Calculated properties

crystal, symmetry, case, theory, E_vac − EF [eV]
ScGa3Al2, P-3m1, (0001) surface, r²SCAN, 4.00